DFT results

Q: What does WC give for V_B^0 in CsBC7 [Amm2, #38] (36 atoms/cell)?
A: The cell spin magnetic moment is 1 Bohr magnetons and the largest local spin magnetic moment μ_spin is 0.437 Bohr magnetons.

Task: estimate the PET-OMAD-S (machine-learned potential) result for Pt4InSb (platinum indium antimonide) [C2/m, #12].
Answer: min. optical phonon freq. at Γ (imag. as negative) 40.90 1/cm

Q: What does PBE give for barium metaantimonate(11-20) surface [P-31m, #162] (10.8-Å-thick slab)?
A: The ionization potential is 6.98 eV.

Q: What does MACE-MPA-0 (machine-learned potential) give for HfPtSi2 (hafnium platinum silicide) [Pmn2_1, #31]?
A: The min. optical phonon freq. at Γ (imag. as negative) is 53.37 1/cm.

Task: estimate the PBE+D3(BJ) result for a sheet of BiSbSeTe2 [R3m] (3 layers).
Answer: mean nearest-neighbour (NN) spacing 3.014 angstrom, out-of-plane distance between the outermost atoms 26.91 angstrom and average layer spacing d_avg 9.883 angstrom

Q: What does PBE give for the (110) facet of AgCuZn2 intermetallic [P4/mmm, #123] (8.5-Å-thick slab)?
A: The work function φ is 4.56 eV.

Q: What does PBEsol give for the (0001) facet of GaAlO3 (gallium aluminum oxide) [R-3, #148] (4.5-Å-thick slab)?
A: The E_vac − E_CBM is 3.20 eV.

Q: What does HSE06@PBE give for an ultrathin sheet of SnPb3O4 (tin lead oxide) [I4mm, #107] (layer count 1) (remark: doubtful)?
A: The E_vac − E_CBM is 2.32 eV.

Task: estimate the r2SCAN result for the (001) facet of Ti4VN5 (titanium vanadium nitride) [Immm, #71] (14.8-Å-thick slab).
Answer: work function φ 3.03 eV

Q: What does LAK give for a (110) slab of ordered K0.5Na0.5H (thickness ≈ 10 Å, indexed as {100} in the underlying cubic cell, Ag substituted for the outermost K)?
A: The ionization potential is 4.42 eV.

Q: What does PBE give for Ga2AlAsSb2(11-20) surface [P3m1, #156] (4.2-Å-thick slab)?
A: The E_vac − E_CBM is 3.44 eV.

Q: What does SevenNet-0 (machine-learned potential) give for cadmium silicon diphosphide [R3m, #160]?
A: The formation energy from the elements is -0.06 eV atom⁻¹.
Measurements on CdSiP2 (I-42d) find a formation enthalpy of -108.8 kJ/mol.

Q: What does PBE give for the (11-20) facet of InAuNiSn intermetallic [P3m1, #156] (8.3-Å-thick slab) (remark: doubtful: it includes the strain energy of another functional's geometry)?
A: The surface energy per unit area is 0.85 J m-2.

Task: estimate the PBE result for D022 tantalum trialuminide(100) surface (7.7-Å-thick slab).
Answer: surface energy per unit area 1.98 J m-2

Q: What does PBE give for iron hemiboride(101) surface [I4/mcm, #140] (6.4-Å-thick slab)?
A: The work function φ is 3.94 eV.
When Fe2B (I4/mcm) is measured, the work function is 3.3 eV.

Task: estimate the PBEsol result for the (010) surface of Pd4Ni2Si3 [Amm2] (5.3 Å film).
Answer: electronic DOS in a window of about ±0.2 eV centered on the Fermi energy 0.360 states/eV per atom

Task: estimate the PBEsol result for the (100) surface of Ag2PdSn [Pmmn] (4.7 Å film).
Answer: surface energy per unit area 0.93 J m-2

Q: What does PBE+D2 give for an ultrathin sheet of CdI2-type nickel(IV) oxide (layer count 1)?
A: The E_vac − E_CBM is 6.86 eV.

Q: What does PBEsol give for VTaO4 (vanadium tantalum oxide) [Pmma, #51]?
A: The formation energy from the elements is -2.51 eV atom⁻¹.

Task: estimate the PBEsol result for B2 NiMn(110) surface (6.1-Å-thick slab).
Answer: work function φ 4.68 eV

Task: estimate the r2SCAN result for Pb3Se2Te(010) surface [C2/c, #15] (13.2-Å-thick slab).
Answer: E_vac − E_CBM 3.86 eV

Q: What does SevenNet-l3i5 (machine-learned potential) give for ordered NaZnAs0.25P0.25Sb0.5 [I4mm, #107]?
A: The Hill-averaged shear modulus G_H is 11.15 GPa, the aggregate Young's modulus Y (VRH) is 29.96 GPa, the maximum zone-centre phonon frequency ω_max of the modelled cell is 212.1 1/cm and the formation energy referenced to the P4mm phases of Na2Zn2AsSb and Na2Zn2PSb is -0.590 meV/atom.

Q: What does PBE give for ordered In0.5Ga0.5Sb(11-20) surface [P3m1, #156] (4.5-Å-thick slab)?
A: The E_vac − E_CBM is 3.51 eV.

Q: What does WC give for α-germanium monotelluride(11-20) surface [R3m, #160] (12.7-Å-thick slab) (remark: doubtful: it includes the strain energy of another functional's geometry)?
A: The surface energy per unit area is 0.37 J m-2.